## layered LiNbO2, under 16 GPa pressure
GW (G₀W₀@PBEsol) results
calculated band gap: 2.55 eV

## zinc-blende GaAs (F-43m), at 2 GPa
RPBE results
calculated band gap: 0.74 eV
experimental value: GaAs (zincblende, F-43m) at ambient pressure: band gap = 1.43 eV

## trigonal GaAlP2 (P3m1), uniaxial strain ε = -1% along [0001]
PBE results
volume per atom: 20.8 Å³/atom

## δ-AuSn (P63/mmc), (11-20) plane strained biaxially by +2%
RPBE results
calculated band gap: 0.00 eV
experimental value: unstrained AuSn (B8_1, P63/mmc): band gap = 0 eV (a metal, no gap)

## tetragonal GaAl2Sb3 (I-4m2)
HSE06@PBE results
calculated band gap: 1.31 eV

## hexagonal Lu (P63/mmc), under 4 GPa pressure
PBE results
electronic DOS in a window of about ±0.2 eV centered on the Fermi energy: 1.607 states/eV per atom

## cubic Ca2Si
PET-OMAD-S (machine-learned potential) results
G_Hill: 23.05 GPa
Young's modulus (Voigt–Reuss–Hill average): 58.42 GPa
elastic modulus C11: 82.79 GPa
elastic modulus C12: 21.41 GPa
elastic modulus C44: 19.01 GPa
Voigt-Reuss-Hill Poisson ratio ν_VRH: 0.267

## orthorhombic InCl (Cmcm)
PET-OMAD-S (machine-learned potential) results
remark: without LO-TO splitting
highest optical phonon frequency at Γ: 131 1/cm